Compound & Theory & E_f [eV atom⁻¹] & experiment \\
\hline
α-strontium metasilicate & MS2 & -3.1 & formation enthalpy -1633.9 kJ/mol (298 K) \\